Calculated properties

Within HSE06, tetragonal ordered AgIn0.5Ga0.5Te2 (I-4) is found to have a lattice contribution to the thermal conductivity at room temperature, maximum over all directions (Boltzmann transport, HSE06) of 2.03 W/(m·K). tetragonal Sc2Ba3O5Br2 (I4/mmm) was studied in QSGW with the vertex, where its QP energy gap at the vertex-corrected QSGW level equals 6.92 eV and its vertex-corrected QSGW direct band gap equals 7.16 eV. Within HSE06, tetragonal Al2GeTe (I-42d) is found to have a double refraction at 248 nm calculated from HSE06 hybrid-functional bands of 0.282 and a 248 nm refractive index calculated with the HSE06 hybrid functional of 2.64. monoclinic copper niobium oxide (CuNbO3) (C2/m) was studied in HSE06, where its lattice thermal conductivity κa at room temperature (Boltzmann transport, HSE06 hybrid functional) equals 2.75 W/(m·K), its κL along b at room temperature (BTE, HSE06) equals 2.07 W/(m·K), its lattice thermal conductivity along the c axis at room temperature (BTE, HSE06) equals 3.12 W/(m·K), its κ-weighted median phonon MFP (HSE06, BTE, 300 K) equals 26.5 nm, its orientation-averaged phonon thermal conductivity at room temperature excluding phonon-isotope scattering (BTE with the HSE06 hybrid functional) equals 2.69 W/(m·K) and its relative weight of the four-phonon channel in the scattering of phonons that carry heat, from HSE06-based Boltzmann transport at room temperature equals 14.0 %.